Simulation summary

r2SCAN predicts that Pb2HfSnO6 (#123) has a density of 9.729 g cm⁻³, a ⟨dNN⟩ of 2.211 Å, an a of 4.110 Å, a cell length c of 8.159 Å and a mean distance d_avg of the 6 nearest atoms from the Hf site of 2.055 Å.
Measurements on Cs2TeCl6 (Fm-3m) find a density of 3.49 g/cm³ (K2PtCl6 type, 298 K, pycnometry in toluene) and a = 10.45 Å (J1_1 (K2PtCl6 type)). PBEsol gives vacancy-ordered double perovskite cesium hexachlorotellurate(IV) (#225) a density of 3.551 g cm⁻³, a ⟨dNN⟩ of 2.805 Å, an a of 10.43 Å and a mean distance d_avg of the 12 nearest atoms from the Cs site of 3.687 Å.